formula & system & method & remark & lg(k$_{rev}$/s⁻¹), T = 250 °C & log10 of the reactive uptake coefficient at 250 °C \\
\hline
clean W(110) surface & reaction Mo(NMe2)4 → C8H23MoN4* + H* (by C-H scission; Mo(NMe2)4 = tetrakis(dimethylamido)molybdenum), surface cell area 1.13 nm², p = 10 Pa & transition-state theory on optB88-vdW//r2SCAN+rVV10 & r2SCAN+rVV10 missed its lab check on sticking probabilities; a lower, reacted state exists; other bonds change too; with estimated vibrations & -3.0 & 0.0 \\